* Ge2Si (space group P-1), V_Ge^0 (site 2 of 4), 24-atom simulation cell, Ge-rich chemical potentials: DFT (PBE) E_form 2.4 eV
* BAl3P2As2 (space group P3m1), V_P^0 (next to 4 Al), 32-site supercell, all Δμ = 0 relative to the elemental phases: MACE-MPA-0+D3(BJ) (machine-learned potential) E_form 3.3 eV
* rock-salt YAs (space group Fm-3m), neutral Y interstitial, 32-atom cell, Y-rich: DFT (PBE) (remark: doubtful: it includes the strain energy of another functional's geometry) E_form 4.6 eV
* rock-salt SnSb (space group Fm-3m), neutral Sb-on-Sn antisite, 32-atom cell, Sb-rich: DFT (PBEsol) E_form 0.0 eV
* ordered Sc0.5In0.5N (space group P-1), V_Sc^0 (site 1 of 2), 24-site supercell, all Δμ = 0 relative to the elemental phases: DFT (PBEsol) (remark: doubtful: it relaxed to a cell whose proportions differ from the given one's by over 8%) E_form 9.1 eV
* In5AlAs6 (space group P3m1), neutral Al interstitial, 36-atom cell, from the pure elements: rSCAN (remark: doubtful: it includes the strain energy of another functional's geometry) E_form 2.8 eV
* ordered Hf0.75Ti0.25C (space group R-3m), V_Hf^0 (site 2 of 2), 32-site supercell, all Δμ = 0 relative to the elemental phases: DFT (LDA) E_form 10.1 eV
* scandium titanium nitride ScTiN2 (space group Pmmn), V_Ti^0, 32-site supercell, all Δμ = 0 relative to the elemental phases: SCAN (remark: doubtful: it includes the strain energy of another functional's geometry) E_form 4.3 eV
* W2NiCuAl4 (space group P4/mmm), neutral Ni vacancy, 32-atom cell, from the pure elements: SevenNet-0 (machine-learned potential) E_form 0.5 eV
* Ga3PSb2 (space group P3m1), P_Ga^0 (site 1 of 6), 36-site supercell, all Δμ = 0 relative to the elemental phases: DFT (PBE) E_form 1.6 eV
* CdS (space group I-4m2), neutral O interstitial, under +2% of biaxial strain in the (001) plane, 32-atom cell, Cd-rich: DFT (PBE) E_form 0.1 eV
* zirconium titanium nitride ZrTi2N3 (space group P-3m1), Ti_Zr^0, 24-site supercell, all Δμ = 0 relative to the elemental phases: DFT (PBE) E_form 0.0 eV
* HfZr3 (space group P-6m2), neutral Hf vacancy, 36-atom cell, Zr-rich: DFT (PBEsol) E_form 2.3 eV
* InAlSe2 (space group Cm), neutral Se vacancy (site 1 of 6), 36-atom cell, from the pure elements: PBE+D3 (remark: doubtful: it includes the strain energy of another functional's geometry) E_form 3.2 eV
* PI3 (space group R-3), neutral F interstitial, 32-atom cell, I-rich: SevenNet-l3i5+D3(BJ) (machine-learned potential) E_form -2.5 eV
* silver tin selenide AgSnSe2 (space group R-3m), Se_Sn^0, 28-site supercell, all Δμ = 0 relative to the elemental phases: PET-OMAD-S (machine-learned potential) E_form 1.4 eV